DFT results

According to rev-vdW-DF2, solid Nb(acac)(OMe)3Cl (crystalline molecular solid, Pbca phase, Z = 8 per primitive cell) has a ⟨Nb–Cl⟩ of 2.478 angstrom, a ⟨Nb–O⟩ of 1.975 angstrom, an intermolecular d_min(O···H) of 2.29 angstrom, an intermolecular d_min(Cl···H) of 2.73 angstrom, an intermolecular d_min(C···H) of 2.70 angstrom and an intermolecular d_min(Nb···C) of 4.32 angstrom.